According to rev-vdW-DF2, Cu(P(CH3)3)(acac) adsorbed on Al-terminated θ-CuAl2(001) precovered with 2.7 CH3CH(CH2)CH3 per nm² (1.83 nm² cell, acac: acetylacetonate) (remark: this method missed its lab check on clean surfaces; the surface itself rearranges; a bond is so stretched that an adsorbate may be little more than its pieces; the layer rearranges into a higher form than its reference, and a lower one may exist; an adsorbed state may be short-lived; it may split as it lands; the search may have missed a lower arrangement of the layer) has a ΔE_ads (negative for stable adsorption) of -3.65 eV and a ΔE_ads relative to the clean surface (positive = weaker adsorption) of 0.07 eV.
According to optB88-vdW//rev-vdW-DF2, MoCl4 on Al-precovered Mo(321) (5.4 Al/nm²) (A = 1.11 nm²) (remark: the same calculation in rev-vdW-DF2 missed its lab check on clean surfaces; it may split as it lands) has a ΔE_ads (negative for stable adsorption) of -4.55 eV.
According to rev-vdW-DF2, SiH4 adsorbed on Ru(10-15) precovered with 2.4 Me-amd per nm² (1.69 nm² cell, Me-amd: N,N'-dimethylacetamidinate) (remark: this method missed its lab check on clean surfaces; an adsorbed state may be short-lived; only a state on top of the layer, and a chemisorbed one may have been missed; it may split as it lands) has a ΔE_ads (negative for stable adsorption) of -0.34 eV.
At the optB88-vdW//rev-vdW-DF2 level, W((CH3)3CN)2(N(CH3)2)2 adsorbed on Si-terminated tetragonal WSi2(112) (remark: the same calculation in rev-vdW-DF2 missed its lab check) shows a ΔE_ads (negative for stable adsorption) of -3.26 eV.
At the r2SCAN+rVV10//rev-vdW-DF2 level, Si3H8* on Si-terminated Mo3Si(110) precovered by CO* at 3.0 nm⁻² (A = 1.35 nm²) (remark: the same calculation in rev-vdW-DF2 missed its lab check on clean surfaces; it may split as it lands) shows a ΔE_ads (negative for stable adsorption) of -2.26 eV and a ΔE_ads relative to the clean surface (positive = weaker adsorption) of -0.01 eV.
According to r2SCAN+rVV10//rev-vdW-DF2, Al(dmap)Cl2 adsorbed on Al-terminated NiAl(100) (dmap: 1-dimethylamino-2-propoxide) (remark: the same calculation in rev-vdW-DF2 missed its lab check) has a ΔE_ads (negative for stable adsorption) of -2.85 eV and a formation energy, reference states Al(s), CH4(g), H2O(g), NH3(g), HCl(g) and H2(g) of -2.01 eV.
According to optB88-vdW//rev-vdW-DF2, NiCp(NO) adsorbed on Si-terminated NiSi2(111) precovered with 5.2 CH3 per nm² (A = 1.15 nm²) (remark: the same calculation in rev-vdW-DF2 missed its lab check on clean surfaces) has a ΔE_ads (negative for stable adsorption) of -1.21 eV and a ΔE_ads relative to the clean surface (positive = weaker adsorption) of 0.50 eV.
At the RPBE//rev-vdW-DF2 level, CH3OH on F-precovered Rh(111) (11.9 F/nm²) (A = 1.01 nm²) (remark: the same calculation in rev-vdW-DF2 missed its lab check on clean surfaces) shows a ΔE_ads (negative for stable adsorption) of -0.46 eV and a ΔE_ads relative to the clean surface (positive = weaker adsorption) of -0.43 eV.
According to rev-vdW-DF2//r2SCAN+rVV10, CO2 adsorbed on bare InP(110) (coverage 0.68 per nm², intact) (remark: the same calculation in r2SCAN+rVV10 missed its lab check) has a binding energy to the surface (negative if bound) of -0.27 eV.
According to optB88-vdW//rev-vdW-DF2, CHCCCH adsorbed on the Ir(100) surface (remark: the same calculation in rev-vdW-DF2 missed its lab check) has a ΔE_ads (negative for stable adsorption) of -4.83 eV and a formation energy with CH4(g) and H2(g) as reference states of 3.88 eV.
At the RPBE-D3//r2SCAN+rVV10 level, PH3 adsorbate on a substrate-free MoSe2 monolayer (molecular adsorption, coverage 0.66 nm⁻²) (remark: not checked against measurements) shows a binding energy to the surface (negative if bound) of -0.21 eV.
According to rev-vdW-DF2, atomic Cl adsorbed on Si-terminated C54-TiSi2(111) precovered with 3.9 (Cp) per nm² (A = 1.82 nm²) (remark: this method missed its lab check on clean surfaces; the surface itself rearranges; the layer has a lower arrangement that the search missed) has a ΔE_ads (negative for stable adsorption) of -3.42 eV.
According to r2SCAN+rVV10, SiMe3Cl adsorbed on bare Ge(111), with adatoms and rest atoms (2×2) (molecular adsorption, coverage 0.60 nm⁻²) (remark: this method missed its lab check) has a binding energy to the surface (negative if bound) of -0.45 eV.
According to optB88-vdW//rev-vdW-DF2, the CH3CHCHN(CH3)CH3–NiSi(010) adsorption system (nickel/silicon surface termination, Miller indices in the b < a < c setting) (remark: the same calculation in rev-vdW-DF2 missed its lab check) has a ΔE_ads (negative for stable adsorption) of -1.97 eV and a formation energy referenced to gas-phase CH4, NH3 and H2 of 2.99 eV.
At the r2SCAN+rVV10 level, HBr adsorbed on graphite(0001) (coverage 0.77 per nm², intact) (remark: not checked against measurements) shows a binding energy to the surface (negative if bound) of -0.19 eV.
According to RPBE//rev-vdW-DF2, a RuCl4 adsorbate on Al-terminated RuAl(100) bearing 5.6 Cl atoms nm⁻² (A = 1.07 nm²) (remark: the same calculation in rev-vdW-DF2 missed its lab check on clean surfaces; the search may have missed a lower arrangement of the layer) has a ΔE_ads (negative for stable adsorption) of -2.48 eV and a ΔE_ads relative to the clean surface (positive = weaker adsorption) of 3.02 eV.
At the optB88-vdW//rev-vdW-DF2 level, MoOI2 adsorbed on Mo/Si-terminated tetragonal MoSi2(110) (remark: the same calculation in rev-vdW-DF2 missed its lab check) shows a ΔE_ads (negative for stable adsorption) of -5.25 eV and a formation energy w.r.t. Mo(s) + HI(g) + H2O(g) + H2(g) of -4.59 eV.
At the HSE06-D3//r2SCAN+rVV10 level, SiMe3Cl adsorbed on bare amorphous HfO2 (molecular adsorption, coverage 0.84 nm⁻²) (remark: not checked against measurements; one small patch, and a learned potential made the glass; at best metastable, as a reacted form is lower in r2SCAN+rVV10) shows a binding energy to the surface (negative if bound) of -1.22 eV.
According to r2SCAN+rVV10, SiMe3(NMe2) adsorbed on fluorinated bixbyite Y2O3(111), with 9.3 F per nm² (molecular adsorption, coverage 0.52 nm⁻²) (remark: not checked against measurements; one of several forms of this termination) has a binding energy to the surface (negative if bound) of -1.01 eV.
According to r2SCAN+rVV10, BMe3 adsorbed on Si(111), with one H on each top Si atom (molecular adsorption, coverage 0.87 nm⁻²) (remark: not checked against measurements) has a binding energy to the surface (negative if bound) of -0.25 eV.
At the HSE06-D3//r2SCAN+rVV10 level, C2H4 adsorbed on the clean p(2×2) Si0.5Ge0.5(100) surface with buckled dimers (molecular adsorption, coverage 0.82 nm⁻²) (remark: the same calculation in r2SCAN+rVV10 missed its lab check; one random arrangement of the alloy) shows a binding energy to the surface (negative if bound) of -1.83 eV.
According to rev-vdW-DF2, CO2 adsorbed on Si-terminated HfSi(210) (axes b < c < a) (remark: this method missed its lab check) has a ΔE_ads (negative for stable adsorption) of -1.38 eV and a formation energy referenced to gas-phase H2O, CH4 and H2 of 0.60 eV.
According to HSE06-D3//r2SCAN+rVV10, SiMe3Cl adsorbed on hydroxylated MgO(111), with 13.1 bridging OH per nm² (molecular adsorption, coverage 1.09 nm⁻²) (remark: not checked against measurements) has a binding energy to the surface (negative if bound) of -0.63 eV.
At the RPBE-D3//r2SCAN+rVV10 level, SiMe2(NMe2)2 adsorbed on bare hexagonal La2O3(0001) (molecular adsorption, coverage 0.83 nm⁻²) (remark: not checked against measurements) shows a binding energy to the surface (negative if bound) of -0.72 eV.